ordered Ta0.625Nb0.375 (Im-3m, #229) | PBEsol (remark: without LO-TO splitting) | top zone-centre optical mode 196 cm^-1
BaCr2O5 (Pmmn, #59), +4.5% uniaxial strain along [001] | r2SCAN | calculated lowest direct bandgap 0.999 eV
Cu2MnSiS3Se (Cm, #8), at 5 GPa | PBEsol | magnetization M 0.62 μB/atom
Cd4SnS2Se3 (R-3m, #166) | r2SCAN | mean density of states in a window of roughly ±0.2 eV centred on E_F 0.102 states/eV per atom
TiNbN (P4/nmm, #129) | r2SCAN | cell volume per atom 12.8 A^3/atom
Pb4MgS2Se3 (R-3m, #166) | r2SCAN | C13 42.29 GPa | C33 88.72 GPa | C44 41.21 GPa | isotropic Poisson ratio (VRH) 0.279 | longitudinal sound speed in the polycrystalline material 3.640 km s⁻¹ | transverse elastic wave velocity in the polycrystal 2.015 km s⁻¹
Mg3Cd2ZnTe6 (P-4m2, #115), +1.5% uniaxial strain along [001] | PBEsol | cell volume per atom 32.6 A^3/atom
SrCaCu4O4 (I-4m2) | r2SCAN | cell volume per atom 13.9 A^3/atom
CuMnO2 (P-1, #2), +2% uniaxial strain along [100] | HSE06 | longest Mn–neighbour distance in the first coordination sphere 1.941 Å | average lateral strain -0.525 %
Nb6MoPd (Cmmm), at 3 GPa | MACE-MPA-0 (machine-learned potential) | cell volume per atom 17.2 A^3/atom
ZrSnSe4 (P2/m, #10) | vdW-DF (remark: doubtful: it includes the strain energy of another functional's geometry) | formation enthalpy -0.79 eV/atom
In3GaAl2Sb6 (Pmm2, #25) | r2SCAN | formation enthalpy -0.23 eV/atom
Hf6NiAs2 (P-62m, #189) | PBEsol | formation enthalpy -0.72 eV/atom
Ta6CrOsRu4 (Immm), at 3 GPa | HSE06 | calculated bandgap energy 0.00 eV
Au2CdSiS3Te (Cm, #8) | PBEsol+D3(BJ) | orientationally averaged effective hole mass (harmonic average) 0.419 m₀
Zn2BeCd3Se6 (P3m1, #156) | r2SCAN | orientationally averaged effective hole mass (harmonic average) 0.357 m₀